Formula & Symmetry & Method & Remark & E$_{f}$ [eV/atom] \\
\hline
TiReS2Te2 & P-6m2 & PET-OMat-S (machine-learned potential) & doubtful: it includes the strain energy of another functional's geometry & -0.33 \\